{"formula": "single gas-phase pair of neutral As atoms", "case": "lowest state found, impact parameter b = 0, vs. E_cm", "xc": "scalar-relativistic r2SCAN", "remark": "not checked against measurements", "distance of closest approach (at 1000 eV) [Å]": 0.595, "distance of closest approach (at 3000 eV) [Å]": 0.4143}
{"formula": "vacuum-separated Hf₀.₅Zr₀.₅O₂ (1̄11) slab containing 5 cation layers and constructed from the monoclinic structure (space group P21/c)", "case": "Hf planes alternating with Zr planes, H₂O coverage: 4 per 44 Å² cell on each face", "xc": "PBEsol on r2SCAN+rVV10 geometries", "remark": "not checked against measurements; some molecules are loosely bound and turn easily; sensitive to the arrangement of H", "magnitude of the difference between its faces' vacuum levels [eV]": 0.02}
{"formula": "CH₃CH₂CHC on Al-terminated γ-TiAl(110)", "xc": "r2SCAN+rVV10//rev-vdW-DF2", "remark": "the same calculation in rev-vdW-DF2 missed its lab check; the slab's lower magnetic state isn't used", "formation energy (against CH4(g) and H2(g)) [eV]": 3.53}
{"formula": "amorphous-phase InGaZnO₄", "case": "O atom (bonded to 1 In, 2 Ga and 1 Zn; 3.09 Å from the defect) at an O vacancy (charge 0; the missing O was bonded to 2 Ga and 1 Zn; nearest metals Ga at 1.6 Å, Ga at 1.6 Å, Zn at 2.0 Å, Zn at 3.8 Å and In at 3.8 Å)", "xc": "r2SCAN", "remark": "such values missed their lab check; a learned potential made the glass", "quadrupole coupling C_Q of ¹⁷O [MHz]": 2.97, "field-gradient asymmetry η": 0.61}
{"formula": "lone platinum adatom on suspended monolayer 1H-WSe₂ with a tungsten monovacancy", "case": "relaxed adsorption geometry, approach from above", "xc": "r2SCAN+rVV10", "Bader charge of Pt [e]": -0.05, "Hirshfeld moment of Pt [μB]": 0.00, "net spin moment [μB]": 0, "shortest Pt-Se distance [Å]": 2.44, "shortest Pt-W distance [Å]": 2.84}
{"formula": "zincblende GaN with 4.17% Gd cation substitution", "case": "zero external stress, random alloy modelled by one Ga₄₆Gd₂N₄₈ SQS", "xc": "HSE06 on r2SCAN+rVV10 geometries", "remark": "not checked against measurements", "energy relative to the wurtzite phase [meV per formula unit]": 25.0}
{"formula": "amorphous indium gallium zinc oxide with an atomic ratio of In:Ga:Zn = 2:1:2", "case": "O atom (bonded to 3 In and 1 Zn at 1.88 to 2.38 Å), defect-free, melt-quenched sample 2", "xc": "LAK on r2SCAN geometries", "remark": "such values missed their lab check; a learned potential made the glass", "quadrupole coupling C_Q of ¹⁷O [MHz]": 3.29}
{"formula": "aqueous conversion of [Mn(NO3)(OH)(H2O)4] (octahedral, sextet, ligand bound by 1 O) to [Mn(NO3)(OH)(H2O)2] (trigonal bipyramidal, sextet, ligand bound by 2 O)", "case": "balanced by liquid water; ligand, in any protonation state: nitrate", "xc": "PBE0-D3(BJ)/SMD//B3LYP-D4 with no outer waters", "remark": "not checked against measurements", "standard Gibbs energy change at 25 °C [kJ/mol]": -3.8}
{"formula": "[Ni(C₂H₂N₃)(H₂O)₅]⁺(aq)", "case": "octahedral, triplet, ligand bound by 1 ring N; ligand, in any protonation state: 1,2,4-triazole", "xc": "ωB97M-V/SMD//B3LYP-D4 with no outer waters", "intrinsic atomic orbital charge on Ni [e]": 1.38, "intrinsic atomic orbital charge on the 1,2,4-triazole ligand [e]": -0.75, "mean intrinsic atomic orbital charge per water ligand [e]": 0.07, "intrinsic atomic orbital charge on the most positive H [e]": 0.434, "spin population on Ni": 1.76}
{"formula": "a-Si:H with 10 at.% H (H₁₂Si₁₀₈ model)", "case": "one HCl molecule, lowest-energy site in one cell, centered 2.2 Å from the nearest atom of the pristine glass, shortest H–H contact 2.34 Å", "xc": "rev-vdW-DF2 on r2SCAN+rVV10 geometries", "remark": "not checked against measurements; a learned potential made the glass; for the intact gas, which may also react with the glass", "solution energy (from the free gas, negative if bound) [eV]": 0.00}
{"formula": "ruthenium monoaluminide (RuAl)", "sg": "Pm3̄m, no. 221", "case": "Al diffusion via vacancies, self-diffusion", "xc": "r2SCAN", "remark": "a structure wasn't relaxed in its final electronic state", "relaxation volume (in the lowest state) [Å³]": -0.7, "relaxation volume (at the transition state) [Å³]": 1.4}
{"formula": "layered hexagonal (held flat) Al0.67Sc0.33N with B on 16.7% of the cation sites", "case": "clamped to the wurtzite phase's (0001) plane at -3% biaxial strain, one quasi-random Al24Sc16B8N48 cell", "xc": "r2SCAN+rVV10", "mean Bader charge of Al [e]": 2.49, "mean Bader charge of Sc [e]": 1.87, "mean Bader charge of B [e]": 2.25, "mean Bader charge of N [e]": -2.25}